Within r2SCAN+rVV10, indium zinc tin oxide glass (In0.57Zn0.28Sn0.15O1.435) (remark: a learned potential made the glass) is found to have a material density of 6.594 g cm⁻³, an elastic modulus of 111 GPa, a mean cationic coordination number ⟨CN⟩ of 5.34, an average distance between bonded atoms of 2.111 Å and an E_form of -1.73 eV atom⁻¹.
ZrSiHfOx glass (Zr:Si:Hf = 63:31:6) was studied in r2SCAN+rVV10 (remark: a learned potential made the glass), where its material density equals 4.617 g cm⁻³, its elastic modulus equals 101 GPa, its mean cationic coordination number ⟨CN⟩ equals 5.55, its average distance between bonded atoms equals 2.016 Å and its E_form equals -3.41 eV atom⁻¹.
Within r2SCAN with HSE06's shift, As–Se–S glass (43 at.% As, 17 at.% Se and 40 at.% S) (remark: a learned potential made the glass; this method failed a lab check: Tauc gap, between like materials) is found to have a calculated Tauc-plot optical bandgap of 1.69 eV.
amorphous Co71Ta18P11 was studied in r²SCAN (remark: a learned potential made the glass), where its material density equals 10.74 g cm⁻³, its average coordination number Z equals 12.3, its average distance between bonded atoms equals 2.573 Å and its E_form equals -0.0836 eV atom⁻¹.